{"formula": "TiNb2Sn", "sg": "P42/mmc", "case": "Zr substituting for Nb, 1 in 16", "xc": "r²SCAN", "a [Å]": 5.256, "c [Å]": 5.375, "mean distance between the dopant and its 14 nearest neighbours [Å]": 3.122, "relative change in volume per atom [%]": 0.848}
{"formula": "LaAu10Ag2", "sg": "P-1", "case": "Li substituting for Ag, 1 in 4", "xc": "r²SCAN", "a [Å]": 5.518, "b lattice parameter [Å]": 7.278, "c [Å]": 7.182, "mean distance between the dopant and its 10 nearest neighbours [Å]": 2.725, "relative change in volume per atom [%]": -1.256}
{"formula": "ordered Mg₀.₅Zn₀.₅O", "sg": "Pmma, no. 51", "xc": "HSE", "a [Å]": 8.473, "b lattice parameter [Å]": 3.002, "c [Å]": 5.988, "theoretical density [g cm⁻³]": 5.307, "mean nearest-neighbour (NN) spacing [Å]": 2.106, "shortest interatomic distance [Å]": 2.098}
{"formula": "SnGe₅ (tin germanide)", "sg": "Pmm2, no. 25", "xc": "r²SCAN", "a [Å]": 4.116, "b lattice parameter [Å]": 12.38, "c [Å]": 5.836}
{"formula": "intermetallic Ru₄Zn₂₃In", "sg": "Cmmm, no. 65", "xc": "r²SCAN", "a [Å]": 10.56, "b lattice parameter [Å]": 10.64, "c [Å]": 7.556}
{"formula": "CsCu₃S₂ (cesium copper sulfide)", "sg": "P3̄m1, no. 164", "case": "Se replacing S, 1 of 12 replaced", "xc": "r²SCAN", "a [Å]": 5.313, "mean distance between the dopant and its 3 nearest neighbours [Å]": 2.284, "relative change in volume per atom [%]": 0.673}
{"formula": "BiInMn2O6", "sg": "R3", "xc": "r²SCAN", "a [Å]": 5.405, "c [Å]": 13.93}
{"formula": "K₅PdO₂I", "sg": "P4/mmm, no. 123", "case": "Sr replacing K (14-fold site), 1 of 20 replaced", "xc": "r²SCAN", "a [Å]": 5.320, "c [Å]": 9.153, "mean distance between the dopant and its 2 nearest neighbours [Å]": 2.331, "relative change in volume per atom [%]": -0.170}